DFT results

Task: estimate the r2SCAN result for diffusion of the pair of substitutional P and a vacancy on Si sites along the coincidence interface of tetragonal MoSi2(110) with Ti-terminated TiN(111) (matched at 4:9 surface cells, rotated by 0.1°, TiN strained by 0.9% and 0.6%) (remark: this method missed its lab check; an idealized interface).
Answer: segregation energy relative to the same defect in bulk MoSi₂ (negative = favourable) -1.45 eV